First-principles data

formula & symmetry & system & method & remark & result \\
\hline
Zr2RuIn & P4/mmm & - & r2SCAN & - & volume 20 Å³ per atom \\
SrMgSb & I4/mmm & - & PET-OMat-S (machine-learned potential) & - & lowest optical phonon at the zone centre (negative if imaginary) 64.17 cm⁻¹ \\
ZnAl2SnO6 & P-3m1 & +1.6% biaxial strain parallel to (0001) & PBE0 & - & calculated smallest direct gap 1.125 eV \\
Pd2AgAl & P4/mmm & - & r2SCAN & - & calculated band gap 0.0 eV \\
MgLa2InN & P4/mmm & - & HSE06 & - & volume 24 Å³ per atom \\
Pb2SSe & C2/m & -2% biaxial strain in the (001) plane & HSE12s & - & volume 27 Å³ per atom \\
Zr2AgAl & P4/mmm & +1.5% uniaxial strain along [110] & LDA & - & mean Fermi velocity 3.752 10⁵ m/s; energy relative to the unstrained cell 1.346 meV/atom; uniaxial stress, positive in tension 1.675 GPa \\
TiAl3-type VPt3 & - & +1.5% uniaxial deformation along [110] & HSE06 & without LO-TO splitting & top optical phonon 212 cm⁻¹ \\
In2SnBi2 & C2/m & -1% biaxial strain in the (100) plane & r2SCAN & - & volume 29 Å³ per atom \\
CdZn6S7 & R3m & - & r2SCAN+rVV10 & - & calculated band gap 2.1 eV \\
Ba3SrPd4Ag2 & C2 & - & PBEsol & - & bulk modulus 56 GPa \\
Sn2TiS3Se3 & P3m1 & - & optPBE-vdW & - & volume 25 Å³ per atom \\